Simulation summary

Formula & Theory & Remark & Bond dissociation energy at 0 K [eV] \\
\hline
bond scission in a free Au(C$_2$H$_4$) molecule yielding Au and C$_2$H$_4$ & CCSD(T)//ωB97X-D3(BJ) & not checked against measurements & 0.51 \\